RPBE + defect scattering theory predicts that interstitial O in Mo3Al (space group Pm-3n) (remark: not checked against measurements) has a residual resistivity per atomic percent in the dilute limit of 23.8 μΩ cm per at.%.
LAK on r2SCAN geometries predicts that a Ga atom (bonded to 4 O; 3.40 Å from the defect) at an O vacancy holding one H (charge -1; as H on metal; the missing O was bonded to 2 In and 2 Zn; nearest metals In at 1.7 Å, Zn at 1.8 Å, In at 2.1 Å, Zn at 2.3 Å and Ga at 3.4 Å) in amorphous InGaZnO4 with a low mass density of 5.24 g cm⁻³ (remark: such values missed their lab check; a learned potential made the glass; it may ionize in a larger cell; metals trap two of the electrons, and in HSE06 such forms are almost never as stable as charge +1) has a ⁷¹Ga quadrupolar coupling constant C_Q of 24.2 MHz.
r2SCAN ΔSCF predicts that a F–Hf defect pair (FO–HfSi) in alpha-quartz SiO2 (charge -1, atom: O with 1 Si at 1.60 Å and 1 Hf at 1.95 Å, 1.9 Å from the defect) (remark: such values missed their lab check) has an O 1s core-level binding energy shift from the defect-free crystal of -2.09 eV, an initial-state contribution to the O 1s core-level shift relative to the perfect crystal of -1.48 eV and a final-state term of the O 1s CLS (referenced to the defect-free bulk) of -0.61 eV.
r2SCAN-D4//ωB97X-D3(BJ) gives the bimolecular gas-phase addition step SiH4 + MoO2F2 → MoH(O)(SiH3O)F2 (remark: not checked against measurements) a ΔH‡(298 K) relative to separated reactants on the singlet surface of 63.8 kJ/mol.
optB88-vdW//rev-vdW-DF2 gives the reaction Ru(EtCp)(dmpd)* → Ru(dmpd)* + (EtCp)* on Ru(0001) precovered with 10.1 H per nm² (1.59 nm² cell, dmpd: 2,4-dimethylpentadienyl) (remark: the same calculation in rev-vdW-DF2 missed its lab check on clean surfaces' barriers; the layer rearranges into a higher form than its reference, and a lower one may exist; the search may have missed a lower arrangement of the layer; any barrier to entering the layer is left out; DFT didn't follow the whole path; the saddle is mainly another motion than the bond's breaking) an apparent activation barrier, referenced to the gas-phase reactant of 0.28 eV.
r2SCAN meta-GGA predicts that an O atom (neighbours Ga at 1.82 Å (which has 4 O), Ga at 1.87 Å (4 O), Zn at 1.93 Å (4 O); 3.18 Å from the defect) at an O vacancy holding two H (charge 0; as two H on metals; the missing O was bonded to 3 Ga; nearest metals Ga at 1.6 Å, Ga at 2.0 Å, Ga at 2.1 Å, Ga at 3.5 Å and Ga at 3.5 Å) in amorphous Ga-Zn oxide (Ga:Zn = 5:1) (remark: such values missed their lab check; a learned potential made the glass) has a ¹⁷O quadrupole coupling C_Q (eQV_zz/h) of 5.92 MHz and an EFG asymmetry parameter η of 0.32.
r2SCAN+rVV10 predicts that W_6 on unpassivated Si(100) p(2×2) (buckled-dimer reconstruction) (lowest form found, unreacted with the surface) (remark: this method missed its lab check; may include a change of the surface itself; an atom lies within the surface; a larger cell may hold a lower, longer shape; rests on an intact structure that is metastable against reacting with the surface) has a detachment energy of one atom to an isolated adatom of 2.15 eV.
r2SCAN+rVV10 gives the reaction Ni* + SMe2(g) → Ni(SMe2)* at a top Ni atom (originally bonded to 5 Cl) on (10-14) NiCl2 surface (1.44 nm² cell) (remark: not checked against measurements) a reaction energy of the ligand's uptake of -1.20 eV.
r2SCAN meta-GGA predicts that a free-standing 0.72 nm thick (110) film of Al3Sc (space group Pm-3m) (5 atomic layers, both faces Al-terminated, with 4.2 H atoms/nm² adsorbed in an ordered layer on the top face) has a relaxed interlayer distance between layers 1 and 2 from the top of 1.389 angstrom, a relaxed interlayer distance between layers 2 and 3 from the top of 1.495 angstrom and a relaxed interlayer distance between layers 3 and 4 from the top of 1.515 angstrom.
PBEsol + Kubo-Greenwood gives randomly placed Si atoms on Mo sites in Mo (space group Im-3m) (12.0 per 100 lattice sites, atoms at rest, averaged over directions) (remark: not checked against measurements) a ρ_res of 87.6 μΩ·cm and a specific residual resistivity of the defects ρ0/c of 7.3 μΩ cm per % of sites.
r2SCAN+rVV10 on rescaled rev-vdW-DF2 geometries gives inward diffusion of B at the Al-terminated Al3Ta(110) surface (1.4 B atoms/nm², from its most stable site on the surface to that up to 2.15 Å deep) (remark: not checked against measurements; a lower route may have been missed; the saddle leads to a state with a displaced host atom) an energy barrier for the entire pathway, neglecting zero-point vibrational energy of 0.53 eV.
DD-RSH-CAM gives Si on Al's site in ScAl7N8 (space group Cm) (an ordered alloy, on the 4b site with 4 N neighbours at a mean 1.89 Å) (remark: a lower state may be missing; a charge may not be stable; this method missed its lab check on levels) an emission FWHM at room temperature for hole capture in charge state 0 of 0.78 eV.
r2SCAN + SOC gives hexagonal GaAu2Mg (space group P6_3/mmc) (remark: not checked against measurements) an a-axis Drude plasma energy squared of 49.2 eV² and a cc component of the squared intraband plasma frequency, (ħω_p,cc)² of 17.1 eV².
transition-state theory on HSE06-D3(BJ)//r2SCAN+rVV10 gives the reaction O-H* + RuCp2 → O-Ru(C5H5)* + CpH (RuCp2 = bis(cyclopentadienyl)ruthenium) on model native oxide of Cu: Cu2O(100), bridging OH coverage 5.6 per nm² (1.43 nm² cell, gas at 10 Pa) (remark: r2SCAN+rVV10 missed its lab check on sticking probabilities; with estimated vibrations) a log10[k(250 °C)/s⁻¹] for the adsorbed precursor state reacting of -9.1.
DD-r2SCAN predicts that Si on Hf's site next to Si on Hf's site in HfO2 (space group Pca21) (in its lowest form at each charge) (remark: not checked against measurements) has a minimum principal component of the elastic dipole tensor for q = 0 (positive = expansive) of -30.7 eV, a P2 (q = 0), elastic dipole tensor eigenvalue with P1 ≤ P2 ≤ P3 (positive for expansion) of -17.1 eV and a maximum eigenvalue of the elastic dipole tensor Pij for q = 0 (positive = expansive) of 8.3 eV.
rev-vdW-DF2//r2SCAN+rVV10 predicts that hexanethiol adsorbed on amorphous Si3N4 with 4.3 NH2 and 4.3 NH per nm² (1.16 nm² cell) (remark: not checked against measurements; one patch of a glass that a learned potential made; the slab has a lower form) has a molecular adsorption energy (negative if bound) of -0.80 eV.
r2SCAN+rVV10 predicts that a 6-atom Ir cluster on the bare AlN(10-10) surface (unreacted with the surface) (remark: this method missed its lab check; a larger cell may hold a lower, longer shape; the flat form isn't level) has an energy of the heaped or upright form less the flat-lying form of 0.77 eV.
r2SCAN+rVV10 predicts that an inhibitor layer of bis(dimethylamino)dimethylsilane (bound by SiMe2(NMe2)2 + H* → SiC4H12N* + C2H7N) on amorphous Al2O3 with 7.2×10¹⁴ OH/cm² (1.11 nm² cell, 0.9 molecules per nm²) (remark: one patch of a glass that a learned potential made; the slab has a lower form) has an absolute energy of the slab's highest occupied level (vs. vacuum) of -5.71 eV and a lowest unoccupied state of the slab, referenced to vacuum of -2.05 eV.
harmonic transition-state theory on RPBE//rev-vdW-DF2 gives O2* → 2 O* on acac-precovered Rh(111) (1.9 acac/nm²) (1.57 nm² cell, acac: acetylacetonate) (remark: any barrier to entering the layer is left out) a log10 of the reactive sticking coefficient at 300 °C, neglecting site blocking by the layer of 0.0.
rev-vdW-DF2 predicts that AlH(EtCp) adsorbed on Al/Ir-terminated IrAl(110) has an internal Al-H bond length of the adsorbate of 1.60 angstrom.
DD-r2SCAN gives an As–vacancy defect pair (AsN–VGa) in GaN (net spin 1 μB at charge -2 and 0 μB at charge -3) (remark: such values missed their lab check) an E_abs for electron photoemission to the conduction band from q = -3 (vertical) of 0.98 eV and a vertical luminescence energy for valence-band hole capture, initial defect charge -3 of 2.71 eV.
r2SCAN meta-GGA predicts that an O atom (bonded to 3 Ga at 1.82 to 1.91 Å) in amorphous In-Ga-Zn-O (In:Ga:Zn = 2:2:1) (defect-free, quenched sample 2) (remark: such values missed their lab check; a learned potential made the glass) has a ¹⁷O quadrupole coupling C_Q (eQV_zz/h) of 5.90 MHz and an EFG asymmetry parameter η of 0.51.